{"formula": "BeZnGe2Sb4", "sg": "I-42m", "xc": "DFT-HSE06", "remark": "without scattering by electrons; metallic, and in good metals electrons carry most of the heat; the lattice part leaves out scattering by electrons, so may be too high", "a-axis lattice thermal conductivity at room temperature (BTE, HSE06) [W/mK]": 27.95, "lattice thermal conductivity along the b axis at room temperature from the Boltzmann transport equation with HSE06 [W/mK]": 27.95, "κL,c (300 K, BTE, HSE06) [W/mK]": 24.62, "isotropic average of κl at room temperature in the absence of isotopic disorder (HSE06 Boltzmann transport calculation) [W/mK]": 27.89, "HSE06 BTE lattice thermal conductivity κL in the best-conducting direction at room temperature [W/mK]": 27.95}